Simulation summary

Crystal & Space group & Case & Functional & Result \\
\hline
SnGe5 & P-3m1 & neutral Ge vacancy (site 5 of 5), 36-atom cell & r²SCAN+SOC & D(E) averaged from about 0.4 eV below to about 0.4 eV above EF 0.186 states/eV per atom \\
Y₃VPd₁₂ intermetallic & #123 & neutral Vac_Y center (site 1 of 2), supercell size: 32 atoms & PBEsol & D(E) averaged from about 0.4 eV below to about 0.4 eV above EF 0.764 states/eV per atom \\
Mg₉In₄ intermetallic & #87 & - & v2-sregTM & D(E) averaged from about 0.4 eV below to about 0.4 eV above EF 0.386 states/eV per atom \\
Mn₅ZnGa₄ intermetallic & #123 & Ge_Ga center (site 1 of 2), with 12.5% germanium & PBEsol & D(E) averaged from about 0.4 eV below to about 0.4 eV above EF 0.583 states/eV per atom; spin polarization near the Fermi level -30.20 %; cell spin magnetic moment 24.34 Bohr magnetons; maximum spin magnetic moment on a single atom 2.593 Bohr magnetons \\
BiNiF₆ (bismuth nickel fluoride) & #148 & - & HSE12s & D(E) averaged from about 0.4 eV below to about 0.4 eV above EF 0.053 states/eV per atom; maximum spin magnetic moment on a single atom 1.789 Bohr magnetons \\
1T-PtTe₂ & - & Pb_Pt center, 1 of 9 replaced & r2SCAN & D(E) averaged from about 0.4 eV below to about 0.4 eV above EF 0.379 states/eV per atom \\
Cu3Au-type InPt₃ & - & Ga_Pt center, 1 of 24 replaced & HSE12s & D(E) averaged from about 0.4 eV below to about 0.4 eV above EF 0.424 states/eV per atom \\
TaNb3Co4 & Pm & - & PBEsol & D(E) averaged from about 0.4 eV below to about 0.4 eV above EF 0.780 states/eV per atom; mixing energy relative to TaCo and NbCo in the Cmcm structure 0.168 meV/atom \\